Calculated properties

orthorhombic In$_2$GaZnAu$_4$Ca$_2$ (space group No. 21)
functional: DFT-PBEsol
volume: 21.4 A^3/atom

tetragonal VNbF$_6$ (space group No. 139)
functional: DFT (r2SCAN)
volume: 16.2 A^3/atom

HfNbV4 (space group F-43m)
functional: TM
volume: 15.5 A^3/atom

tetragonal RhZrTi$_4$ (space group No. 123)
functional: HISS
volume: 17.2 A^3/atom